Simulation summary

formula, space group, theory, density [g/cm³], mean distance to the nearest neighbour [Å], lattice constant a [Å], lattice constant b [Å], lattice constant c [Å], β of the conventional cell [°]
barium magnesium cadmium oxide Ba3MgCd2O6, C2, DFT-HSE06, 5.633, 2.182, 10.32, 6.131, 7.054, 91.42